NH₂/H-terminated AlN(101̄0) (one NH₂ on each surface Al, one H on each surface N), band of the Al-N stretch of NH2 bonded to Al and Mo (mixed with the wag of NH2 bonded to Al; 2 modes per cell) at the reacting site after the step N-H* + MoO2Cl2 → N-MoO2Cl* + HCl, lateral cell size 0.9 nm²
functional: PBEsol
remark: the product may have lower forms; less sure, as it couples to atoms that were held
harmonic freq. (intensity-weighted avg.): 626 1/cm

Q³ α-cristobalite SiO₂(101) surface (4.9 SiOH nm⁻²), band of the Si-O stretch of OH bonded to Si (the lower in wavenumber of 2 such; one mode per cell) at the reacting site after the step Zn-O-H* + HfCl4 → Zn-O-HfCl3* + HCl (earlier: ZnMe2 binds at O-H and loses Me as CH4, then H2O replaces the grafted group's Me with OH, releasing CH4), lateral cell size 1.6 nm²
functional: rev-vdW-DF2
remark: such values missed their lab check in r2SCAN+rVV10; the product may have lower forms
harmonic frequency: 848 1/cm